Computed values

## Zr₂TiSe₆ (zirconium titanium selenide) in P3̄m1
PBE results
formation enthalpy: -0.94 eV per atom

## ScB5N6 in P-6m2
LDA results
remark: doubtful: it includes the strain energy of another functional's geometry
formation enthalpy: -0.39 eV per atom

## Dy₂CoC₄ (dysprosium cobalt carbide) in Ibam
PBE results
formation enthalpy: -0.28 eV per atom

## Dy₃Fe₁₂Pd₈Si₆ (dysprosium iron palladium silicide) in Fm3̄m
PBE results
formation enthalpy: -0.35 eV per atom

## AgInSn intermetallic in Cm
PBEsol results
remark: doubtful: it includes the strain energy of another functional's geometry
formation enthalpy: -0.02 eV per atom

## Fe₂Co₂PdNi₃ intermetallic in Pmm2
LDA results
remark: doubtful: it includes the strain energy of another functional's geometry
formation enthalpy: -0.01 eV per atom

## PdNiCoRuSi₈ in R3m
PET-OMat-S (machine-learned potential) results
formation enthalpy: -0.34 eV per atom

## CrLiAsI in P3m1
TPSS results
remark: doubtful: it includes the strain energy of another functional's geometry
formation enthalpy: -0.44 eV per atom